## bare TiN(100), tricarbonyl(trimethylenemethane)ruthenium adsorbed on a full inhibitor layer of pentanenitrile (bound by BuCN → C5H8N* + ½ H2; 2.8 per nm²), 1.78 nm² cell
transition-state theory on rev-vdW-DF2//r2SCAN+rVV10 results
remark: not checked against measurements; its electronic state is in doubt; with estimated vibrations
Arrhenius activation energy for molecular desorption (250 °C): 0.69 eV
log10 of the rate coefficient for molecular desorption in s⁻¹ at 150 °C: 11.1
log10 of the rate coefficient for molecular desorption in s⁻¹ at 250 °C: 12.7

## bare cubic TaN(100), distorted, dicarbonyl(cyclopentadienyl)(ethyl)ruthenium adsorbed, 1.54 nm² cell
transition-state theory on rev-vdW-DF2//r2SCAN+rVV10 results
remark: not checked against measurements; a structure isn't fully relaxed; its electronic state is in doubt; the ideal slab's distortion is peculiar to this cell
Arrhenius activation energy for molecular desorption (250 °C): 2.51 eV
log10 of the rate coefficient for molecular desorption in s⁻¹ at 150 °C: -9.8
log10 of the rate coefficient for molecular desorption in s⁻¹ at 250 °C: -4.0
log10 of the rate coefficient for molecular desorption in s⁻¹ at 350 °C: -0.2
log10 of the rate coefficient for molecular desorption in s⁻¹ at 450 °C: 2.6

## amorphous WO₃ with 4.1 OH/nm² (model of the native oxide on W), MoCl5 adsorbed on a full inhibitor layer of ethanol (bound by EtOH + OH* → C2H5O* + H2O; 3.4 per nm²), cell footprint 1.46 nm²
transition-state theory on HSE06-D3(BJ)//r2SCAN+rVV10 results
remark: not checked against measurements; one patch of a glass that a learned potential made; with estimated vibrations
Arrhenius activation energy for molecular desorption (400 °C): 1.01 eV
log10 of the rate coefficient for molecular desorption in s⁻¹ at 250 °C: 7.5
log10 of the rate coefficient for molecular desorption in s⁻¹ at 400 °C: 9.7
log10 of the rate coefficient for molecular desorption in s⁻¹ at 550 °C: 11.1

## amorphous SiO₂ surface with an OH density of 4.1 nm⁻², MoCl5 adsorbed on a full inhibitor layer of phenol (bound by phenol + OH* → C6H5O* + H2O; 4.1 per nm²), less one molecule per cell,, cell footprint 1.45 nm²
transition-state theory on rev-vdW-DF2//r2SCAN+rVV10 results
remark: not checked against measurements; one patch of a glass that a learned potential made; the slab has a lower form; with estimated vibrations
Arrhenius activation energy for molecular desorption (400 °C): 0.47 eV
log10 of the rate coefficient for molecular desorption in s⁻¹ at 250 °C: 12.0
log10 of the rate coefficient for molecular desorption in s⁻¹ at 400 °C: 13.0

## amorphous MoO₃, OH coverage 4.1 nm⁻² (native MoOx model), bis(ethylcyclopentadienyl)ruthenium adsorbed on a full inhibitor layer of butanethiol (bound by BuSH + OH* → C4H9S* + H2O; 4.1 per nm²), cell footprint 1.46 nm²
transition-state theory on r2SCAN+rVV10 results
remark: not checked against measurements; one patch of a glass that a learned potential made; with estimated vibrations
Arrhenius activation energy for molecular desorption (250 °C): 0.80 eV
log10(A_des / s⁻¹) for molecular desorption at 250 °C: 18.2
log10 of the rate coefficient for molecular desorption in s⁻¹ at 150 °C: 8.7
log10 of the rate coefficient for molecular desorption in s⁻¹ at 250 °C: 10.5
log10 of the rate coefficient for molecular desorption in s⁻¹ at 350 °C: 11.8

## bare Ru(0001), bis(ethylcyclopentadienyl)manganese adsorbed, 1.01 nm² cell
transition-state theory on optB88-vdW//r2SCAN+rVV10 results
remark: not checked against measurements; crowded by its periodic images; the adsorbed molecule has a nearly broken bond; the gas's spin state is unsure
Arrhenius activation energy for molecular desorption (250 °C): 4.14 eV
log10 of the rate coefficient for molecular desorption in s⁻¹ at 150 °C: -27.7
log10 of the rate coefficient for molecular desorption in s⁻¹ at 250 °C: -18.2
log10 of the rate coefficient for molecular desorption in s⁻¹ at 350 °C: -11.8
log10 of the rate coefficient for molecular desorption in s⁻¹ at 450 °C: -7.2

## amorphous HfO₂ surface with an OH density of 6.7 nm⁻², HfI4 adsorbed on a full inhibitor layer of (dimethylamino)trimethylsilane (bound by SiMe3(NMe2) + H* → SiC3H9* + C2H7N; 2.5 per nm²), cell footprint 1.19 nm²
transition-state theory on optB88-vdW//r2SCAN+rVV10 results
remark: not checked against measurements; one patch of a glass that a learned potential made; with estimated vibrations
Arrhenius activation energy for molecular desorption (250 °C): 0.96 eV
log10 of the rate coefficient for molecular desorption in s⁻¹ at 150 °C: 7.2
log10 of the rate coefficient for molecular desorption in s⁻¹ at 250 °C: 9.4
log10 of the rate coefficient for molecular desorption in s⁻¹ at 350 °C: 10.8

## pristine Cu(111), tetraisopropoxohafnium adsorbed on a full inhibitor layer of acetic acid (bound by AcOH → C2H3O2* + ½ H2; 6.7 per nm²), cell footprint 1.48 nm²
transition-state theory on optB88-vdW//r2SCAN+rVV10 results
remark: not checked against measurements; with estimated vibrations
Arrhenius activation energy for molecular desorption (250 °C): 0.96 eV
log10 of the rate coefficient for molecular desorption in s⁻¹ at 150 °C: 8.4
log10 of the rate coefficient for molecular desorption in s⁻¹ at 250 °C: 10.6
log10 of the rate coefficient for molecular desorption in s⁻¹ at 350 °C: 12.1